Computed values

PBEsol predicts that polar orthorhombic (Pca21) HfO2 with Al on 12.5% of the cation sites and W on 6.25% of the cation sites (stress-free, one quasi-random Hf26Al4W2O64 cell, uniform polarization reversal through the tetragonal structure) (remark: not checked against measurements; the tetragonal structure is distorted) has an energy of the reversed state relative to the start, with the dopants left in place of -14.2 meV per formula unit and a spontaneous polarization (half the charge switched along c) of 41.3 μC/cm².

r2SCAN+rVV10 gives HfO2:N,F in the polar Pca21 orthorhombic phase, 3.12% N and 3.12% F anion-site substitution (stress-free, Hf32O60N2F2 cell, uniform polarization reversal with the polar and spacer layers swapping roles) (remark: not checked against measurements) an energy of the reversed state relative to the start, with the dopants left in place of 52.6 meV per formula unit and a spontaneous polarization (half the charge switched along c) of 50.7 μC/cm².

PBEsol gives polar orthorhombic (Pca21) HfO2 with Ba on 6.25% of the cation sites and W on 6.25% of the cation sites (stress-free, one quasi-random Hf28Ba2W2O64 cell, uniform polarization reversal with the polar and spacer layers swapping roles) (remark: not checked against measurements) an energy of the reversed state relative to the start, with the dopants left in place of -9.3 meV per formula unit and a spontaneous polarization (half the charge switched along c) of 51.4 μC/cm².

LDA predicts that ZrO2:(Sc,W) in the polar Pca2₁ phase, on 12.5% and 6.25% of cation sites respectively (stress-free, one quasi-random Zr26Sc4W2O64 cell, uniform polarization reversal with the polar and spacer layers swapping roles) (remark: not checked against measurements) has an energy of the reversed state relative to the start, with the dopants left in place of -2.0 meV per formula unit and a spontaneous polarization (half the charge switched along c) of 54.5 μC/cm².

r2SCAN+rVV10 predicts that wurtzite ZnO containing 25 at.% beryllium relative to total cations ((0001) film at -3% biaxial strain, one quasi-random Zn36Be12O48 cell, uniform polarization reversal through the layered hexagonal structure) (remark: not checked against measurements) has an energy of the reversed state relative to the start, with the dopants left in place of -3.5 meV per formula unit and a spontaneous polarization (half the charge switched along c) of 104.5 μC/cm².

PBEsol predicts that HfO2 in the polar orthorhombic Pca2_1 structure with Sr replacing 3.12% of the cations and O vacancies on 1.56% (compensating) and 1.56% (uncompensated) of the O sites (stress-free, one quasi-random Hf31SrO62 cell, uniform polarization reversal with the polar and spacer layers swapping roles) (remark: not checked against measurements) has an energy of the reversed state relative to the start, with the dopants left in place of 24.4 meV per formula unit and a spontaneous polarization (half the charge switched along c) of 51.1 μC/cm².

r2SCAN+rVV10 gives HfO2:(Sc,W) in the polar Pca2₁ phase, on 12.5% and 6.25% of cation sites respectively (stress-free, one quasi-random Hf26Sc4W2O64 cell, uniform polarization reversal with the polar and spacer layers swapping roles) (remark: not checked against measurements) an energy of the reversed state relative to the start, with the dopants left in place of -0.5 meV per formula unit and a spontaneous polarization (half the charge switched along c) of 50.0 μC/cm².